First-principles data

DFT (PBEsol) gives low-cristobalite BeF2 a formation energy per atom of -3.3 eV/atom. Experiment gives BeF2 (phase not stated) a formation enthalpy of -1026.8 kJ/mol (298 K). DFT (r2SCAN) gives Hf5Al (P-62m) a formation energy per atom of -0.1 eV/atom. hybrid DFT (HSE06) gives Co8Ga (I4/mmm, No. 139) (remark: doubtful: it includes the strain energy of another functional's geometry) a formation energy per atom of -0.1 eV/atom. BEEF-vdW predicts that PdAuIn2 (P-3m1) (remark: doubtful: it includes the strain energy of another functional's geometry) has a formation energy per atom of -0.3 eV/atom. SevenNet-0 (machine-learned potential) gives W6CoNi3Al6 (P-6, No. 174) a formation energy per atom of -0.1 eV/atom. PET-OMat-S+D3(BJ) (machine-learned potential) predicts that RbSrCl3 (P4/mbm, No. 127) has a formation energy per atom of -2.6 eV/atom. PET-OMat-S (machine-learned potential) predicts that ScCr3W2 (Cm, No. 8) has a formation energy per atom of 0.2 eV/atom. SCAN+rVV10 gives Mg2HgZnS4 (I-42m, No. 121) a formation energy per atom of -1.1 eV/atom. PET-MAD-S 1.6 (machine-learned potential) predicts that SrCaCu2P2 (P-3m1, No. 164) has a formation energy per atom of -1.0 eV/atom. MACE-MPA-0 (machine-learned potential) predicts that Nb3V3Fe2 (Fmmm, No. 69) has a formation energy per atom of 0.0 eV/atom. SOGGA predicts that Ge8Sn4SeSTe10 (Cm, No. 8) (remark: doubtful: it includes the strain energy of another functional's geometry) has a formation energy per atom of -0.2 eV/atom. DFT (LDA) gives Sc2Ni (Fd-3m, No. 227) (remark: doubtful: it includes the strain energy of another functional's geometry) a formation energy per atom of -0.3 eV/atom. DFT (PBEsol) gives Sn2OFBr (Cmme, No. 67) a formation energy per atom of -1.5 eV/atom. hybrid DFT (HSE06) predicts that Hf2In5 (P4/mbm, No. 127) (remark: doubtful: it includes the strain energy of another functional's geometry) has a formation energy per atom of -0.2 eV/atom. PBEsol+D3(BJ) predicts that MgPbP2 (I-42d, No. 122) has a formation energy per atom of 0.0 eV/atom. MACE-MPA-0 (machine-learned potential) predicts that Sc4As2PSe (P4/mmm, No. 123) has a formation energy per atom of -1.5 eV/atom.